Calculated properties

formula & theory & result \\
\hline
orthorhombic PtSi(101)/orthorhombic PtO$_{2}$(010) stack & r²SCAN+rVV10 & minimum interfacial distance 1.64 Å; interfacial dipole -2.21 eV \\
TiAl(101) on MgO(001) (rock salt structure) & r²SCAN+rVV10 & interlayer distance at the interface 2.44 Å \\
rhombohedral Bi$_{2}$Se$_{3}$(0001)/orthorhombic Ag$_{2}$GeS$_{3}$(100) stack & r²SCAN+rVV10 & work of separation W$_{sep}$ 0.26 J/m2; minimum interfacial distance 3.28 Å; interfacial dipole -0.17 eV \\
RhPb on BP(001) & r2SCAN & interface energy 0.77 J/m2 \\